DFT results

At the r2SCAN+rVV10 level, orthorhombic WMoS4 (Amm2) (remark: elastically unstable) shows a density of 6.14 g/cm³.
According to DFT (r2SCAN), RhAl8 (I4/mmm) (remark: elastically unstable) has a density of 3.85 g/cm³.